formula & space group & system & functional & remark & bulk resistivity at room temperature [μΩ cm] & measured \\
\hline
Hf₂NiAl₃ & R3̄m & - & r2SCAN meta-GGA & - & 27.9 & - \\
ordered NiGa₀.₅Al₀.₅ & Fm3̄m & - & r2SCAN meta-GGA & - & 7.2 & - \\
SrCoRuGe₂ & I4̄m2 & - & DFT (PBEsol) & - & 25.0 & - \\
CaLuTeSe & R3m & - & DFT (PBEsol) & - & 32.0 & - \\
Ti₄CP₂N & P3̄m1 & - & DFT (PBEsol) & - & 29.3 & - \\
HfTiPdCu & P4mm & - & DFT (PBEsol) & - & 18.3 & - \\
PdAg & Fd3̄m & - & DFT (PBEsol) & - & 3.6 & - \\
Sr2Al3Ge & R-3m & - & DFT (PBEsol) & - & 31.1 & - \\
Y₂InSi & Amm2 & - & DFT (PBEsol) & - & 35.1 & - \\
La3AlO & Pm-3m & on the lattice of La3SnO & DFT (PBEsol) & - & 20.3 & - \\
ordered Zr₀.₅Ti₀.₅B₂ & P6/mmm & superlattice with 1/1 periodicity & r2SCAN meta-GGA & doubtful: two programs disagree under PBEsol & 5.9 & - \\
Ti₂InC MAX phase & - & - & DFT (PBEsol) & - & 11.5 & resistivity 20 μΩ cm (300 K) \\
LaPtZnAl2 & I4mm & on the lattice of SrPtZnAl2 & r2SCAN meta-GGA & - & 23.8 & - \\
ZrCu4Al & F-43m & - & r2SCAN meta-GGA & - & 35.9 & - \\
V₄Nb & R3̄m & - & r2SCAN meta-GGA & doubtful & 55.4 & - \\
Ti₃VC₂As₂ & P3m1 & - & r2SCAN meta-GGA & - & 67.9 & - \\
BaPdSi2 & R-3m & - & r2SCAN meta-GGA & - & 33.6 & - \\
CaZrPt₂Al & I4̄m2 & - & DFT (PBEsol) & - & 56.6 & - \\
VMoN & P31m & lattice parameters set to TiMoN values & r2SCAN meta-GGA & doubtful & 97.9 & - \\
TaMoCN & Pmn21 & on the lattice of TaNbCN & DFT (PBEsol) & - & 51.9 & - \\
Ti2HfZn & I4/mmm & on the lattice of Ti2NbZn & r2SCAN meta-GGA & - & 48.1 & - \\
IrPdNi₂Ge₂ & P4mm & - & DFT (PBEsol) & - & 37.0 & - \\
Ca2PdZn3 & R-3m & - & DFT (PBEsol) & - & 14.7 & - \\
Au₂B & P6₃/mmc & lattice parameters set to Pt₂B values & r2SCAN meta-GGA & - & 9.9 & - \\